Computed values

We ran r²SCAN on rhombohedral La8Ir3PtAu4 (R-3m) and found that its states at Fermi level with spin-orbit coupling is 0.54 per eV per atom. We ran r²SCAN on CaSn5 (Immm) and found that its states at Fermi level with spin-orbit coupling is 0.41 per eV per atom. When rhombohedral Y2CTe (R-3m) is calculated with r²SCAN, the states at Fermi level with spin-orbit coupling is 0.08 per eV per atom. When Y2W4Zn3C3 (C2/c) is calculated with r²SCAN, the states at Fermi level with spin-orbit coupling is 0.46 per eV per atom and the cohesive energy with spin-orbit coupling is 5.73 eV/atom.